[r2SCAN ΔSCF on r2SCAN+rVV10 geometries] pristine TiN(100), surface Ti atom (bonded to 5 N, and to C of the adsorbate; level with the adsorbate-free surface's top heavy atom) beside reacted hexafluorobutadiene (split into C4F5 (on Ti) and F (on Ti)), 0.86 nm⁻² coverage (remark: its lab check passed, but had no case like this; its calibration, in a metal, may not carry over; other products may be lower): binding energy E_b of the titanium 2p3/2 level with respect to the Fermi energy after calibration to one experimental line = 454.94 eV